DFT results

LAK on r2SCAN geometries predicts that R3m-phase InGaZnO4 doped on the Zn site at Nb/(Nb + Zn) = 11.1 at.% (1.4×10²¹ Nb atoms/cm³) (layered Ga/Zn ordering, periodically repeated neutral impurities, r2SCAN lattice of the pure host crystal, spin-orbit coupling not included) (remark: the same calculation in HSE06 missed its lab check) has a c-axis optical effective mass of the undoped host at the same electron density in the rigid-band approximation of 0.518 mₑ and an optical effective mass perpendicular to the c axis (undoped host, rigid bands, same electron concentration) of 0.444 mₑ.
DFT (r2SCAN) predicts that Al-doped ZnO (P63mc, 2.78% of Zn sites substituted, 1.2×10²¹ cm⁻³) (neutral dopants in a periodic supercell, undoped r2SCAN lattice parameters, without SOC) (remark: the same calculation in HSE06 missed its lab check) has a c-axis optical effective mass of the undoped host at the same electron density in the rigid-band approximation of 0.457 mₑ and an optical effective mass perpendicular to the c axis (undoped host, rigid bands, same electron concentration) of 0.477 mₑ.
DFT (r2SCAN) gives GaN (P63mc) with Ge on 2.08% of the Ga sites (9.2×10²⁰ cm⁻³) (periodic array of neutral dopants, at the undoped r2SCAN lattice, no spin-orbit coupling) (remark: the same calculation in HSE06 missed its lab check) a c-axis optical effective mass of the undoped host at the same electron density in the rigid-band approximation of 0.389 mₑ and an optical effective mass perpendicular to the c axis (undoped host, rigid bands, same electron concentration) of 0.437 mₑ.
DFT (r2SCAN) gives Zn-doped GaN (P63mc, 6.25% of Ga sites substituted, 2.7×10²¹ cm⁻³) (neutral dopants in a periodic supercell, undoped r2SCAN lattice parameters, without SOC) (remark: the same calculation in HSE06 missed its lab check) an optical effective mass along c of the undoped host in the rigid-band approximation at the same hole concentration of 1.42 mₑ and an optical effective mass in the plane normal to c of the pure host with the Fermi level rigidly shifted to give the same hole density of 1.44 mₑ.
DFT (r2SCAN) gives Hf-doped ZnO (P63mc, 2.78% of Zn sites substituted, 1.2×10²¹ cm⁻³) (neutral dopants in a periodic supercell, undoped r2SCAN lattice parameters, without SOC) (remark: the same calculation in HSE06 missed its lab check) a c-axis optical effective mass of the undoped host at the same electron density in the rigid-band approximation of 0.551 mₑ and an optical effective mass perpendicular to the c axis (undoped host, rigid bands, same electron concentration) of 0.573 mₑ.
DFT (r2SCAN) gives P-doped Si3Ge (P-4m2, 0.694% of Si sites substituted, 2.5×10²⁰ cm⁻³) (ordered alloy, periodic array of neutral dopants, site beside 4 Si, at the undoped r2SCAN lattice, site symmetry -42m, no spin-orbit coupling) (remark: the same calculation in HSE06 missed its lab check; another form is close in energy, and other methods may prefer it) a c-axis optical effective mass of the undoped host at the same electron density in the rigid-band approximation of 0.328 mₑ and an optical effective mass perpendicular to the c axis (undoped host, rigid bands, same electron concentration) of 0.521 mₑ.
TASK on r2SCAN geometries predicts that SnO2 (P42/mnm) heavily doped with Cl to 1.7×10²¹ cm⁻³ (3.12% substitution of O) (neutral dopants in a periodic supercell, undoped r2SCAN lattice parameters, C2v site symmetry, without SOC) (remark: the same calculation in HSE06 missed its lab check; another form is close in energy, and other methods may prefer it) has a c-axis optical effective mass of the undoped host at the same electron density in the rigid-band approximation of 0.406 mₑ and an optical effective mass perpendicular to the c axis (undoped host, rigid bands, same electron concentration) of 0.490 mₑ.
TASK on r2SCAN geometries gives hexagonal ZnO (P63mc) in which In substitutes for 2.08% of the Zn (dopant concentration 8.8×10²⁰ cm⁻³) (neutral dopants in a periodic supercell, undoped r2SCAN lattice parameters, without SOC) (remark: the same calculation in HSE06 missed its lab check) a c-axis optical effective mass of the undoped host at the same electron density in the rigid-band approximation of 0.420 mₑ and an optical effective mass perpendicular to the c axis (undoped host, rigid bands, same electron concentration) of 0.439 mₑ.
TASK on r2SCAN geometries gives SnO2 (P42/mnm) with Ta on 3.12% of the Sn sites (8.6×10²⁰ cm⁻³) (periodic array of neutral dopants, at the undoped r2SCAN lattice, no spin-orbit coupling) (remark: the same calculation in HSE06 missed its lab check) a c-axis optical effective mass of the undoped host at the same electron density in the rigid-band approximation of 0.343 mₑ and an optical effective mass perpendicular to the c axis (undoped host, rigid bands, same electron concentration) of 0.415 mₑ.
DFT (r2SCAN) gives InGaZnO4 (R3m) with Ti on 6.25% of the Zn sites (7.7×10²⁰ cm⁻³) (crystal with Ga and Zn in separate layers, periodic array of neutral dopants, at the undoped r2SCAN lattice, no spin-orbit coupling) (remark: the same calculation in HSE06 missed its lab check) a c-axis optical effective mass of the undoped host at the same electron density in the rigid-band approximation of 0.606 mₑ and an optical effective mass perpendicular to the c axis (undoped host, rigid bands, same electron concentration) of 0.458 mₑ.
LAK on r2SCAN+rVV10 geometries gives Ta-doped 2H-MoSe2 (P63/mmc) with 2% of Mo sites substituted (3.2×10²⁰ cm⁻³) (neutral dopants periodically arranged in the layered bulk, cell fixed to the undoped r2SCAN+rVV10 one, spin-orbit interaction omitted) (remark: the same calculation in HSE06 missed its lab check) an optical effective mass along c of the undoped host in the rigid-band approximation at the same hole concentration of 1.14 mₑ and an optical effective mass in the plane normal to c of the pure host with the Fermi level rigidly shifted to give the same hole density of 0.869 mₑ.
DFT (r2SCAN) predicts that Si3Ge in the P-4m2 structure with 0.694% substitution of Si by Sb (2.5×10²⁰ cm⁻³) (ordered alloy, periodic array of neutral dopants, site beside 2 Si and 2 Ge, at the undoped r2SCAN lattice, site symmetry mm2, no spin-orbit coupling) (remark: the same calculation in HSE06 missed its lab check; another form is close in energy, and other methods may prefer it) has a c-axis optical effective mass of the undoped host at the same electron density in the rigid-band approximation of 0.328 mₑ and an optical effective mass perpendicular to the c axis (undoped host, rigid bands, same electron concentration) of 0.521 mₑ.
DFT (r2SCAN) predicts that hexagonal SiC (4H, P6₃mc) containing 7.6×10²⁰ As atoms/cm³ in place of 1.56% of the C atoms (periodically repeated neutral dopants, h site coordinated by 4 Si, r2SCAN lattice constants of the pristine host, site symmetry 3m, no SOC) (remark: the same calculation in HSE06 missed its lab check; another form is close in energy, and other methods may prefer it) has a c-axis optical effective mass of the undoped host at the same electron density in the rigid-band approximation of 0.556 mₑ and an optical effective mass perpendicular to the c axis (undoped host, rigid bands, same electron concentration) of 0.375 mₑ.
LAK on r2SCAN geometries predicts that Si-doped ZnO (P63mc, 2.78% of Zn sites substituted, 1.2×10²¹ cm⁻³) (neutral dopants in a periodic supercell, undoped r2SCAN lattice parameters, without SOC) (remark: the same calculation in HSE06 missed its lab check) has a c-axis optical effective mass of the undoped host at the same electron density in the rigid-band approximation of 0.549 mₑ and an optical effective mass perpendicular to the c axis (undoped host, rigid bands, same electron concentration) of 0.567 mₑ.
DFT (r2SCAN) predicts that 4H-SiC:N (P63mc, [N] = 1.3×10²¹ cm⁻³, 2.78% of C sites) (periodically repeated neutral dopants, h site coordinated by 4 Si, r2SCAN lattice constants of the pristine host, site symmetry 3m, no SOC) (remark: the same calculation in HSE06 missed its lab check; another form is close in energy, and other methods may prefer it) has a c-axis optical effective mass of the undoped host at the same electron density in the rigid-band approximation of 0.694 mₑ and an optical effective mass perpendicular to the c axis (undoped host, rigid bands, same electron concentration) of 0.376 mₑ.
r2SCAN on r2SCAN+rVV10 geometries predicts that Cl-doped 2H-WS2 (P63/mmc) with 1.56% of S sites substituted (5.7×10²⁰ cm⁻³) (neutral dopants periodically arranged in the layered bulk, cell fixed to the undoped r2SCAN+rVV10 one, spin-orbit interaction omitted) (remark: the same calculation in HSE06 missed its lab check) has a c-axis optical effective mass of the undoped host at the same electron density in the rigid-band approximation of 0.566 mₑ and an optical effective mass perpendicular to the c axis (undoped host, rigid bands, same electron concentration) of 0.623 mₑ.